Simulation summary

Within optB88-vdW//rev-vdW-DF2, Ta(NH2)Cl3* → Ta(HCl)(NH)Cl2* on the N-terminated ε-TaN(10-11) surface (remark: the same calculation in rev-vdW-DF2 missed its lab check) is found to have a barrier height from the adsorbed reactant to the transition state of 1.84 eV.
Within rev-vdW-DF2, the reaction Rh(cod)(Cp)* → Rh(cyclo[CCHCHCHCH])(cod)* + H* on Rh(111) precovered with 3.8 NH per nm² (1.57 nm² cell, cod: 1,5-cyclooctadiene) (remark: this method missed its lab check on clean surfaces' barriers) is found to have a barrier height from the adsorbed reactant to the transition state of 0.26 eV.